First-principles data

formula  symmetry  system  method  remark  result
aqueous half-reaction [VO(H2O)5]²⁺ + H⁺ + e⁻ ⇌ [V(OH)(H2O)5]²⁺  -  -  ωB97M-V/SMD//B3LYP-D4 with 12 explicit outer waters  the method's mean absolute error on like measurements is 0.19 V; a structure keeps a stray imaginary mode  standard reduction potential E° versus the standard hydrogen electrode 0.66 V
surface decomposition of AlH2Cl* to AlH2* + Cl* on the Al termination of θ-CuAl2(001)  -  -  harmonic transition-state theory on optB88-vdW//rev-vdW-DF2  the same calculation in rev-vdW-DF2 missed its lab check on barriers  log10 of the forward rate coefficient in s⁻¹ at 200 °C 11.0; log10 of the forward rate coefficient in s⁻¹ at 300 °C 11.3; log10 of the forward rate coefficient in s⁻¹ at 400 °C 11.5; log10 kb (s⁻¹ per site, unit coverages) at 300 °C 10.8; log₁₀ of the surface reaction probability per collision from the gas phase at 300 °C 0.0
a 5-atom Ti cluster on monolayer 1T-HfS2  -  lowest heaped or upright form  r²SCAN+rVV10  -  shortest Ti-Ti distance in the cluster 2.56 Å; shortest distance to a surface S atom 2.28 Å; net atomic charge summed over the cluster, Bader method 4.02 e; net spin magnetization of the cluster by Hirshfeld partitioning 1.8 μB; E_adh (vs. isolated cluster at its as-adsorbed geometry, positive if bound) 11.53 eV
InMe3 adsorbed on fluorinated rutile TiO2(110), with 5.2 terminal F and 5.2 bridging F per nm²  -  adsorbed without dissociation, 0.87/nm²  RPBE-D3//r²SCAN+rVV10  not checked against measurements; partly dissociated, with a bond stretched by over 18%; the gap nearly closes, so it's sensitive to the cell and method; depends on the slab's thickness; the surface is metastable, as it has a lower form; at best metastable, as a reacted form is lower in r2SCAN+rVV10  adsorption energy E_ads (negative = exothermic) -1.10 eV
Pb + H dissociation channel of the isolated PbH molecule  -  -  B2GP-PLYP-D3(BJ)//ωB97X-D3(BJ)  not checked against measurements; an atom's spin-orbit lowering may be too small  bond cleavage energy at 0 K 1.87 eV
non-crystalline InGaZnO4 formed by cooling at 270 kelvin per picosecond  -  O atom (neighbours Ga at 1.85 Å (which has 4 O), Zn at 1.91 Å (4 O), Zn at 1.97 Å (4 O)), quenched, defect-free, sample ID 1, 1 eV broadening applied, energy calibrant: measured ZnO peak  r²SCAN with a full core hole  not checked against measurements; a learned potential made the glass  maximum cross-section σ_max of the 1st of 2 O K-edge absorption peaks 1.05 Mb; σ_peak (O K-edge, 2nd of 2 peaks) 0.56 Mb
In_Ru defect 0.2 Å beneath the CsCl-type RuSi(110) surface with mixed Ru/Si termination  -  In moves off-site on relaxation  BEEF-vdW on rescaled rev-vdW-DF2 geometries  the same calculation in rev-vdW-DF2 missed its lab check on pure metals  substitution energy E_sub with InH3 gas minus 3/2 H2 as the In reservoir and solid Ru as the Ru reservoir -0.80 eV; segregation energy relative to the equivalent site 4.2 Å below the surface (negative if this site is favored) -3.30 eV
amorphous multicomponent oxide with In, Ga and Zn cations in a mole ratio of 4:1:1  -  In atom (neighbours O at 2.04, 2.07, 2.10, 2.23 and 2.30 Å; nearest metal Ga at 3.26 Å; 2.69 Å from the defect) at interstitial H (charge 0; as H on metal; nearest metals In at 2.2 Å, In at 2.6 Å, Ga at 2.6 Å, In at 2.7 Å and In at 3.0 Å)  HSE06 on r²SCAN geometries  a learned potential made the glass; the structure isn't a minimum in HSE06; this method's Ga and In couplings were 30 to 70% too small in two measured radicals; the isotropic part lacks core polarization; this form is never the stable one in HSE06  ¹¹⁵In isotropic hyperfine coupling constant -61.5 MHz; smallest-magnitude eigenvalue of the In-115 hyperfine matrix -59.8 MHz; principal hyperfine parameter Aii of ¹¹⁵In (second largest in magnitude) -61.0 MHz; ¹¹⁵In HFCC (largest-magnitude principal component) -63.7 MHz
aqueous [VO(H3SiO4)(OH)2]  -  tetrahedral, singlet, ligand bound by 1 O, protonated at O ×3; ligand, in any protonation state: silicate  B3LYP-D4/C-PCM with 12 explicit outer waters  -  average distance between V and the ligand's coordinating O 1.792 Å; average V=O bond length 1.595 Å; average vanadium–hydroxide bond distance 1.744 Å; number of solute–outer water hydrogen bonds with the solute as donor 5; number of H-bonds accepted from outer-shell waters 4
amorphous Al2O3 with 7.2 OH/nm²  -  band of the Al-O stretch of OH bonded to Al (mixed with the bend of OH bonded to Al; motion of the slab's own bonds; the 2nd highest in wavenumber of 3 such; one mode per cell), 1.1 nm² supercell  rev-vdW-DF2  such values missed their lab check in r2SCAN+rVV10; one small patch, and a learned potential made the glass  vibrational frequency in the harmonic approximation 769 cm⁻¹
reaction AlH2(Cp)* → AlH2* + (Cp)* on Al/Rh-terminated RhAl(110)  -  -  harmonic transition-state theory on r²SCAN+rVV10//rev-vdW-DF2  the same calculation in rev-vdW-DF2 missed its lab check on barriers  log10 of the forward rate coefficient in s⁻¹ at 200 °C 8.9; log10 of the forward rate coefficient in s⁻¹ at 300 °C 9.8; log10 of the forward rate coefficient in s⁻¹ at 400 °C 10.4; log10 kb (s⁻¹ per site, unit coverages) at 300 °C 10.3; log₁₀ of the surface reaction probability per collision from the gas phase at 300 °C 0.0
amorphous In-Ga-Zn oxide (In:Ga:Zn = 3:1:2)  -  Zn atom (neighbours O at 1.94, 1.96, 2.11 and 2.18 Å; H at 1.78 Å; nearest metal Ga at 3.00 Å; 1.77 Å from the defect) at an O vacancy holding one H (charge +1; as H on metal; the missing O was bonded to 2 In, 1 Ga and 1 Zn; nearest metals Zn at 1.8 Å, In at 2.0 Å, In at 2.1 Å, Ga at 2.8 Å and Ga at 3.5 Å)  LAK ΔSCF on r²SCAN geometries  not checked against measurements; a learned potential made the glass; without the cell's charged background, about 0.2 eV higher per unit of positive charge  EB(Zn 2p) − ⟨EB(Zn 2p, defect-free film)⟩ 0.01 eV
gas-phase ion-pair formation e⁻ + Ta(NtBu)H → TaH⁻ + NtBu⁺ (rearranged) + e⁻  -  -  ωB97M-V//ωB97X-D3(BJ)  not checked against measurements; unsure, as CCSD(T) disagrees; a ground state's spin is unsure; spin-contaminated; lacks the spin-orbit correction  0 K thermochemical threshold energy 11.19 eV
fluorine-terminated rutile SnO2(110) at 9.3 F nm⁻²  -  reaction SnH2* + 2 F* → Sn vacancy + SnH2F2(g) at a top Sn atom (originally bonded to 5 O and 1 F), surface unit cell of 1.29 nm²  rev-vdW-DF2//r²SCAN+rVV10  not checked against measurements; a state may be metastable; sensitive to the slab's thickness  E_des(etch product) 2.55 eV
second transition state in the aqueous cleavage of the Si-N bond of Si(OH)2-NH in the ring Si(OH)2NH(SiH2NH) (a cluster model of silicon nitride) by H3PO4  -  3 further explicit waters, etchant at 1 mol/L, associative path; at this point: Si-N breaks  B3LYP-D4/C-PCM  -  silicon–nitrogen separation along the bond to the leaving group 2.452 Å; absolute value of the imaginary frequency 146 cm⁻¹
V3B4  Immm  -  HSE06  not checked against measurements  a-axis ρ₀λ figure of merit in the constant-mean-free-path approximation 8.50 ×10⁻¹⁶ Ω m²; b-axis ρ₀λ figure of merit in the constant-mean-free-path approximation 10.5 ×10⁻¹⁶ Ω m²; c-axis ρ₀λ figure of merit in the constant-mean-free-path approximation 10.8 ×10⁻¹⁶ Ω m²; direction-averaged ρ₀λ product (constant mean free path approximation) 9.85 ×10⁻¹⁶ Ω m²
gaseous Sn(OiPr)2  -  -  PBE0-D3(BJ)  -  shortest centre–ligand Sn–O bond length 1.965 Å; max. Sn-O bond length (central atom to ligand) 1.986 Å; intrinsic atomic orbital partial charge on the central tin 0.94 e; Bader partial charge on the Sn centre 1.30 e
amorphous indium zinc oxide with an atomic In:Zn ratio of 1:1  -  O atom (bonded to 3 In and 1 Zn at 1.95 to 2.31 Å), non-defective cell, melt-quench realization 3  r²SCAN  such values missed their lab check; a learned potential made the glass  ¹⁷O quadrupole coupling C_Q (eQV_zz/h) 1.95 MHz; η (EFG) 0.57
bare Cu(111) vs. monoclinic ZrO2(-111) hydroxylated to 4.5 nm⁻² bridging OH  -  initial uptake of HfCl4 after the inhibitor acetylacetone (enol) (100 Pa; a full layer wherever it stays), precursor supplied at 10 Pa  transition-state theory on r²SCAN+rVV10 (no better than guessing on published processes)  this method missed its lab check on sticking probabilities; first steps on ideal surfaces, not a film's selectivity; this approach missed its lab check on selectivity; uptake on Cu(111) may be too high; uptake on ZrO2 is rough  decadic logarithm of the uptake rate ratio r(Cu(111))/r(ZrO2) at 150 °C 5.6; decadic logarithm of the uptake rate ratio r(Cu(111))/r(ZrO2) at 250 °C 5.3; decadic logarithm of the uptake rate ratio r(Cu(111))/r(ZrO2) at 350 °C 5.1
(110)-oriented silicon with hydrogen surface termination outside the reaction site  -  band of the symmetric Si-H stretch of SiH2 bonded to C and Si (one mode per cell) at the reacting site before the step SiH2CH3* → SiH* + CH4(g) (at two bonded surface atoms (Si-SiH2CH3 and Si-H)), 1.3 nm² supercell  r²SCAN+rVV10  -  mean length of the bonds involved in the stretch 1.486 Å; bond-parallel Cartesian force constant k∥ between the two bonded atoms 16.4 eV/Å²
single Ag atom on freestanding pristine monolayer 1T-HfSe2  -  at the highest point of the minimum-energy path through the sheet  r²SCAN+rVV10  -  absolute out-of-plane displacement from the sheet mid-plane 0.10 Å; Bader charge of Ag 0.06 e; shortest silver–selenium distance 2.50 Å; shortest silver–hafnium distance 2.63 Å; E_def of the sheet 2.78 eV
Ru(0001)-(2×2) with 0.25 ML of O in hcp sites  -  surface Ru atom (bonded to O and 9 Ru, and to C of the adsorbate; 1.1 Å below the adsorbate-free surface's top heavy atom; one of 2 alike) beside intact adsorbed CH3, coverage = 0.99/nm2  r²SCAN+rVV10  -  bonded Ru–O distance 2.05 Å; minimum bond distance r_min(Ru–Ru) 2.55 Å; upper end of the Ru–Ru bond-length range 2.87 Å; interatomic distance of the Ru-C bond (substrate to adsorbate) 2.29 Å
amorphous multicomponent oxide with In, Ga and Zn cations in a mole ratio of 1:1:2  -  O atom (bonded to 3 Ga; to 1 In and 3 Ga without the defect; 3.42 Å from the defect) at interstitial H (charge -1; as H on metal; nearest metals Zn at 1.7 Å, Zn at 1.7 Å, Ga at 2.5 Å, Zn at 3.0 Å and Ga at 3.2 Å)  r²SCAN  not checked against measurements; a learned potential made the glass; usually not the lowest form at this charge; without the cell's charged background, about 0.2 eV higher per unit of positive charge; with the core hole its sign may differ  initial-state contribution to the O 1s binding energy shift from the average over O atoms in the defect-free film -0.28 eV; initial-state ΔBE(O 1s) vs. the same atom without the defect -0.40 eV
the gas-phase reaction RuCp(allyl)(CO) + H2 → Ru(allyl)H(CO) + CpH  -  -  transition-state theory on ωB97M(2)//PBE0-D3(BJ)  not checked against measurements; the saddle lies below the separated products; far from the other functionals; oxidative addition wasn't searched  log10(k_obs/s⁻¹) under pseudo-first-order conditions, 100 Pa co-reactant, 200 °C -19.5; log10(k_obs/s⁻¹) under pseudo-first-order conditions, 100 Pa co-reactant, 300 °C -15.0; log10(k_obs/s⁻¹) under pseudo-first-order conditions, 100 Pa co-reactant, 400 °C -12.1